Simulation summary

formula & space group & theory & remark & E$_{form}$ [eV/atom] \\
\hline
Sr4Ni3PtIn4 & Pm & optPBE-vdW & doubtful: it includes the strain energy of another functional's geometry & -0.4 \\
Sn$_{2}$Ba$_{7}$Li$_{2}$P$_{12}$O$_{40}$ & P$\bar{1}$, #2 & MACE-MPA-0 (machine-learned potential) & - & -2.7 \\
Ti$_{5}$Co$_{6}$Nb & Cmmm, #65 & DFT (PBEsol) & - & -0.3 \\
GaZn$_{2}$AgS$_{4}$ & Aem2, #39 & MACE-MPA-0 (machine-learned potential) & - & -0.6 \\
Mn$_{2}$PbHgTe$_{4}$ & C2/m, #12 & PET-OMat-S (machine-learned potential) & - & -0.2 \\
CrNi2Ga & P4/mmm & DFT (LDA) & - & -0.1 \\
CdRbSbCl$_{6}$ & P312, #149 & revTPSS & doubtful: it includes the strain energy of another functional's geometry & -1.2 \\
CoNi$_{7}$ & R$\bar{3}$m, #166 & DFT (r2SCAN) & - & 0.1 \\